At the MACE-MPA-0 (machine-learned potential) level, CaIPSr (Pmm2) (under an applied pressure of 4.5 GPa) shows an average volume per atom of 37.3 Å³ per atom.
At the DFT-r2SCAN level, Al₂CuSn (P4mm) shows a computed bandgap of 0.00 eV.
At the DFT-r2SCAN level, Pb2HfTiO6 (Fm-3m) (+1.5% biaxial strain in the (001) plane) shows an energy difference ΔE with respect to the unstrained lattice of 6.358 meV/atom and a half-trace of the in-plane stress tensor (compression negative) of 5.300 GPa.
At the DFT-r2SCAN level, rutile-type zirconia (+2.4% (100) biaxial strain) shows an energy difference ΔE with respect to the unstrained lattice of 13.22 meV/atom and a half-trace of the in-plane stress tensor (compression negative) of 6.920 GPa.
According to r2SCAN+rVV10, MgNiO₂ (C2/m) (+0.75% (001) biaxial strain) has a magnetization M of 0.50 μB per atom.
At the DFT-PBE level, lithium cobalt oxide (LiCoO₂) (P6₃mc) (remark: doubtful) shows a computed bandgap of 0.92 eV.
According to DFT-PBEsol, HfO₅W (Pmn2₁) (uniaxially strained by -1% along [100]) has a computed lowest direct bandgap of 0.912 eV.
According to DFT-PBE, Al₃O₆V (R3) (ε_biax = -3% in the (0001) plane, all other strains zero) has a mean NN distance of 1.850 Å, a shortest Al–neighbor distance in the first coordination shell of 1.826 Å and a longest Al–X distance (X = first-shell neighbor) of 1.978 Å.